Within r²SCAN+rVV10, Ba2O(N3)F (space group C2/c) is found to have a net moment of 0.0 μB per atom.

Within r²SCAN, HfPd (space group Pnma, no. 62) is found to have a net moment of 0.0 μB per atom.